Calculations on Pb2LiCsCl6 in P4/mmm (pressure: 3 GPa) with HSE06@PBE yield a computed Eg of 2.79 eV.
With PBEsol, we obtain for Cu6P3As in R-3m an E_form of 0.11 eV atom⁻¹.